First-principles data

Compound & Case & Functional & Remark & Relative energy ΔE of the reactant complex (free gas + empty glass = 0) [eV] \\
\hline
Si$_{42}$C$_{10}$O$_{64}$ model of amorphous silicon oxycarbide containing 9 at.% carbon and no hydrogen & reaction Si-O + CH3OH → Si-OCH3 + H-O of one molecule with one Si-O bond, at one 1.68 Å bond picked for a low product, with the attacked Si bonded to 3 O and 1 C, and the leaving O to 2 Si at an angle of 125° to the bond & rev-vdW-DF2 on r2SCAN+rVV10 geometries & not checked against measurements; the glass is a bond-switching model & -0.58 \\
BPSG oxide with atomic ratios B/Si = 3/14 and P/Si = 2/14 (simulation cell Si$_{28}$B$_{6}$P$_{4}$O$_{75}$) & reaction P-O + CH3OH → P-OCH3 + H-O of one molecule with one P-O bond, at one 1.58 Å bond picked for a low transition state, with the attacked P bonded to 4 O, and the leaving O to 1 P and 1 Si at an angle of 137° to the bond & r2SCAN on r2SCAN+rVV10 geometries & not checked against measurements; the glass is a bond-switching model & -0.31 \\
phosphosilicate glass with one P to eight Si (modelled as Si32P4O74) & reaction Si-O + H2S → Si-SH + H-O of one molecule with one Si-O bond, at one 1.63 Å bond picked for a low product, with the attacked Si bonded to 4 O, and the leaving O to 2 Si at an angle of 137° to the bond & PBE0-D3(BJ) on r2SCAN+rVV10 geometries & not checked against measurements; the glass is a bond-switching model & -0.48 \\
TiSi$_{2}$O$_{6}$ glass & reaction Si-O + H2O → Si-OH + H-O of one molecule with one Si-O bond, at one 1.61 Å bond picked as typical, with the attacked Si bonded to 4 O, and the leaving O to 2 Si at an angle of 134° to the bond & PBE0-D3(BJ) on r2SCAN+rVV10 geometries & not checked against measurements; a learned potential made the glass; other bonds change too; the search is unsure in glasses with a metal; counted from a lower form of the glass & -0.78 \\
HfAl$_{2}$O$_{5}$ glass & reaction Al-O + H2 → Al-H + H-O of one molecule with one Al-O bond, at one 1.73 Å bond picked for a low product, with the attacked Al bonded to 4 O, and the leaving O to 3 Al at angles of 116° and 125° to the bond & r2SCAN on r2SCAN+rVV10 geometries & not checked against measurements; a learned potential made the glass; the search is unsure in glasses with a metal & 0.60 \\
GeSe$_{2}$ glass & reaction Se-Se + HCl → Se-Cl + H-Se of one molecule with one Se-Se bond, at one 2.35 Å bond picked as typical, with the attacked Se bonded to 1 Se and 1 Ge, and the leaving Se to 1 Se and 1 Ge at an angle of 99° to the bond & rev-vdW-DF2 on r2SCAN+rVV10 geometries & not checked against measurements; a learned potential made the glass & -0.47 \\
Al$_{3}$O$_{3}$N glass & reaction Al-N + H2 → Al-H + H-N of one molecule with one Al-N bond, at one 1.97 Å bond picked as typical, with the attacked Al bonded to 3 O and 2 N, and the leaving N to 4 Al at angles of 88°, 98° and 124° to the bond & PBE0-D3(BJ) on r2SCAN+rVV10 geometries & not checked against measurements; a learned potential made the glass; other bonds change too; the search is unsure in glasses with a metal & 0.84 \\
fluorinated silica glass (SiOF) at 7 at.% F (simulated as Si$_{36}$F$_{8}$O$_{68}$) & reaction Si-O + H2S → Si-SH + H-O of one molecule with one Si-O bond, at one 1.63 Å bond picked for a low transition state, with the attacked Si bonded to 4 O, and the leaving O to 2 Si at an angle of 132° to the bond & rev-vdW-DF2 on r2SCAN+rVV10 geometries & not checked against measurements; the glass is a bond-switching model & -0.44 \\
amorphous MgSiO3 & reaction Si-O + H2 → Si-H + H-O of one molecule with one Si-O bond, at one 1.68 Å bond picked as typical, with the attacked Si bonded to 4 O, and the leaving O to 2 Si and 1 Mg at angles of 90° and 154° to the bond & PBE0-D3(BJ) on r2SCAN+rVV10 geometries & not checked against measurements; a learned potential made the glass; the search is unsure in glasses with a metal & -0.12 \\
Si$_{52}$N$_{56}$H$_{16}$ supercell representing Si-rich amorphous SiN:H with 13 at% H & reaction Si-Si + H2 → Si-H + H-Si of one molecule with one Si-Si bond, at one 2.26 Å bond picked for a low transition state, with the attacked Si bonded to 3 N and 1 Si, and the leaving Si to 3 N and 1 Si at angles of 96°, 109° and 122° to the bond & r2SCAN on r2SCAN+rVV10 geometries & not checked against measurements; the glass is a bond-switching model & -0.04 \\
Ta$_{3}$N$_{5}$ glass & reaction Ta-N + NH3 → Ta-NH2 + H-N of one molecule with one Ta-N bond, at one 1.97 Å bond picked for a low transition state, with the attacked Ta bonded to 5 N, and the leaving N to 3 Ta at angles of 100° and 135° to the bond & rev-vdW-DF2 on r2SCAN+rVV10 geometries & not checked against measurements; a learned potential made the glass; other bonds change too; the search is unsure in glasses with a metal & -0.01 \\
InGaZnO$_{4}$ glass & reaction Ga-O + NH3 → Ga-NH2 + H-O of one molecule with one Ga-O bond, at one 1.84 Å bond picked as typical, with the attacked Ga bonded to 4 O, and the leaving O to 2 Ga and 1 Zn at angles of 115° and 122° to the bond & PBE0-D3(BJ) on r2SCAN+rVV10 geometries & not checked against measurements; a learned potential made the glass; other bonds change too; the search is unsure in glasses with a metal; includes a lasting rearrangement of the glass & 0.86 \\